A surface Cu atom (bonded to H and 9 Cu, and to Si of the adsorbate; 0.1 Å above the adsorbate-free surface's top heavy atom) beside reacted SiHCl3 (split into Cl2HSi (on Cu) and Cl (on Cu)) on uncovered (111) face of copper (adsorption density 1.14 nm⁻²) was studied in PBEsol ΔSCF on r2SCAN+rVV10 geometries (remark: its lab check passed, but had no case like this; other products may be lower), where its Fermi-referenced Cu 2p3/2 XPS binding energy calibrated to a single measured peak equals 933.12 eV and its XPS chemical shift of Cu 2p3/2 from the substrate component equals 0.31 eV.